formula; symmetry; case; theory; remark; result
amorphous In-Ga-Zn oxide (In:Ga:Zn = 1:2:1); -; O atom (neighbours Ga at 1.83 Å (which has 4 O), Zn at 1.89 Å (4 O), In at 2.05 Å (5 O)), defect-free, quenched sample 2; LAK ΔSCF on r2SCAN geometries; "not checked against measurements; a learned potential made the glass"; core-level O 1s binding-energy shift (relative to its element's mean in the defect-free film) 0.04 eV
a-InGaZnO4 (cooling rate 270 K/ps); -; "O atom (neighbours Ga at 1.79 Å (which has 4 O), Zn at 1.93 Å (4 O), Zn at 1.99 Å (4 O); 2.6 Å from the defect) at interstitial H (charge -1; as H on metal; nearest metals Ga at 1.6 Å, Ga at 2.0 Å, In at 2.6 Å, Zn at 3.5 Å and Zn at 3.5 Å)"; r2SCAN ΔSCF; "not checked against measurements; a learned potential made the glass; usually not the lowest form at this charge; without the cell's charged background, about 0.2 eV higher per unit of positive charge"; core-level O 1s binding-energy shift (relative to its element's mean in the defect-free film) -0.60 eV
amorphous In-Ga-Zn oxide (In:Ga:Zn = 1:3:2); -; "O atom (of a hydroxyl; neighbours Zn at 1.94 Å (which has 4 O), Zn at 1.98 Å (4 O), Zn at 2.16 Å (4 O); H at 0.998 Å; 1.0 Å from the defect) at interstitial H (charge +1; as a hydroxyl; nearest metals Zn at 2.2 Å, Zn at 2.4 Å, Ga at 2.4 Å, Zn at 2.5 Å and Zn at 2.5 Å)"; HSE06 ΔSCF on r2SCAN geometries; "a learned potential made the glass; without the cell's charged background, about 0.2 eV higher per unit of positive charge"; core-level O 1s binding-energy shift (relative to its element's mean in the defect-free film) 1.05 eV
Ir(111)-(2×2) with 0.25 ML of O in fcc sites; -; "O atom (bonded to H and C, and to Ir of the surface; donating an H bond to O) of intact adsorbed MeOH, coverage 0.98 per nm²"; PBEsol ΔSCF on r2SCAN+rVV10 geometries; not checked against measurements; core-level O 1s binding-energy shift (relative to O bonded to H and C in gaseous MeOH, after adding the adsorbate-free surface's work function) -0.39 eV
α-quartz SiO2; P3221; interstitial O, charge -2, atom: O with 2 Si at 1.67 to 1.75 Å, part of the defect; PBEsol ΔSCF on r2SCAN geometries; such values missed their lab check; core-level O 1s binding-energy shift (relative to the perfect crystal) -4.40 eV
monoclinic ZrO2(001) on amorphous SiO2; -; "O atom (bonded to 3 Zr at 2.05 to 2.10 Å; 5.9 Å into the monoclinic ZrO2 from the interface) in a stack"; r2SCAN ΔSCF on HSE06 geometries; "atoms' shifts narrowly missed their lab check; one small model of the interface"; core-level O 1s binding-energy shift (relative to the mean line inside the monoclinic ZrO2) -0.06 eV
HfO2/SiO2 (both amorphous) between (001)-oriented TiN electrodes with O added at an areal density of 1.7 nm⁻²; -; "O atom (bonded to 2 Si at 1.59 to 1.64 Å with an angle of 143°; 3.4 Å into the amorphous SiO2 from the electrode's outer plane) in a stack"; r2SCAN ΔSCF; "atoms' shifts narrowly missed their lab check; one small model of the interface; the shift's zero is unsure by a few tenths of an eV; includes this model's interface dipole"; core-level O 1s binding-energy shift (relative to the mean line 3 to 5.5 Å from the metal in the amorphous HfO2) 1.16 eV
amorphous In-Ga-Zn oxide (In:Ga:Zn = 2:3:1); -; O atom (neighbours Zn at 1.97 Å (which has 4 O), Zn at 2.05 Å (6 O), In at 2.08 Å (6 O), In at 2.09 Å (5 O)), defect-free, quenched sample 1; r2SCAN ΔSCF; "not checked against measurements; a learned potential made the glass"; core-level O 1s binding-energy shift (relative to its element's mean in the defect-free film) -0.54 eV
amorphous Al2O3 on amorphous In3GaZn2O8; -; "O atom (bonded to 2 Al at 1.69 to 1.70 Å with an angle of 136°; 3.7 Å from the defect's centre; 1.9 Å into the amorphous Al2O3 from the interface) at an O vacancy (charge +2; 4.2 Å into the amorphous Al2O3 from the interface) in a stack"; r2SCAN ΔSCF on HSE06 geometries; "atoms' shifts narrowly missed their lab check; one small model of the interface; includes a wider rearrangement of the stack; includes this model's interface dipole"; core-level O 1s binding-energy shift (relative to the mean line inside the amorphous In3GaZn2O8 without the defect) -0.02 eV
amorphous SiO2 film on amorphous InGaZnO4; -; "O atom (bonded to 2 Ga at 1.94 to 2.12 Å, 1 Zn at 2.05 Å and 1 In at 2.18 Å; 6.6 Å into the amorphous InGaZnO4 from the interface) in a stack"; HSE06 ΔSCF; "atoms' shifts narrowly missed their lab check; one small model of the interface"; core-level O 1s binding-energy shift (relative to the mean line inside the amorphous InGaZnO4) 0.30 eV
non-crystalline In2O3; -; "O atom (neighbours In at 2.08 Å (which has 5 O), In at 2.11 Å (5 O), In at 2.24 Å (6 O), In at 2.29 Å (7 O); 2.52 Å from the defect) at interstitial H (charge -1; as H on metal; nearest metals In at 1.9 Å, In at 2.0 Å, In at 2.8 Å, In at 2.8 Å and In at 3.3 Å)"; LAK ΔSCF on r2SCAN geometries; "not checked against measurements; a learned potential made the glass; usually not the lowest form at this charge; without the cell's charged background, about 0.2 eV higher per unit of positive charge"; core-level O 1s binding-energy shift (relative to its element's mean in the defect-free film) -0.50 eV
cubic Y2O3; Ia-3; Sn on Y's site, charge -1, on the Y site with 6 O at 2.28 Å, atom: O with 3 Y at 2.17 to 2.27 Å and 1 Sn at 2.55 Å, 2.5 Å from the defect; r2SCAN ΔSCF; such values missed their lab check; "core-level O 1s binding-energy shift (relative to the perfect crystal) -0.78 eV; initial-state part of the O 1s shift (relative to the perfect crystal) -0.55 eV; final-state (screening) part of the O 1s shift (relative to the perfect crystal) -0.23 eV"
HfO2 (amorphous) between the (0001) faces of two ruthenium electrodes; -; "O atom (bonded to 3 Hf at 2.04 to 2.23 Å; 5.2 Å into the amorphous HfO2 from the electrode's outer plane) in a stack"; r2SCAN ΔSCF; "atoms' shifts narrowly missed their lab check; one small model of the interface; the stack has a lower, rebuilt form; the shift's zero is unsure by a few tenths of an eV"; core-level O 1s binding-energy shift (relative to the mean line 3 to 5.5 Å from the metal in the amorphous HfO2) -0.29 eV
amorphous In-Ga-Zn-O (In:Ga:Zn = 10:1:1); -; random atom, defect-free; LAK ΔSCF on r2SCAN geometries; "not checked against measurements; a learned potential made the glass"; "core-level O 1s binding-energy shift (relative to its element's mean in the defect-free film, mean over 32 sites) -0.02 eV; core-level O 1s binding-energy shift (relative to its element's mean in the defect-free film, lowest of 32 sites) -0.66 eV; core-level O 1s binding-energy shift (relative to its element's mean in the defect-free film, highest of 32 sites) 0.62 eV; scatter (1σ) of the core-level O 1s binding-energy shift (over 32 sites) 0.33 eV; core-level O 1s binding-energy shift (relative to its element's mean in the defect-free film, mean over the 3 sites where it's bonded to 2 In and 1 Ga) 0.27 eV; core-level O 1s binding-energy shift (relative to its element's mean in the defect-free film, mean over the 9 sites where it's bonded to 3 In) -0.27 eV"
hydroxylated m-HfO2(-111) with terminal and bridging OH coverages of 2.3 and 2.3 nm⁻²; -; "O atom (in C2F3O2; bonded to C, and to Hf of the surface; one of 2 alike) of reacted CF3COOH (split into C2F3O2 (on Hf) and H (on O)), coverage 0.76 per nm²"; HSE06 ΔSCF on r2SCAN+rVV10 geometries; "not checked against measurements; other products may be lower"; core-level O 1s binding-energy shift (relative to O bonded to C in gaseous CF3COOH) -1.80 eV
Ru(0001) surface with a monolayer of hydrogen adsorbed at fcc hollow sites; -; "O atom (in C3H2CoNO4; bonded to C; one of 3 alike) of reacted Co(CO)3(NO) (turned into C3HCoNO4 (with H from the slab, on H and Ru)), coverage 0.99 per nm²"; RPBE ΔSCF on r2SCAN+rVV10 geometries; "not checked against measurements; other products may be lower; a charge-transfer final state, so the main line may lie higher"; core-level O 1s binding-energy shift (relative to O bonded to C in gaseous Co(CO)3(NO), after adding the adsorbate-free surface's work function) -1.98 eV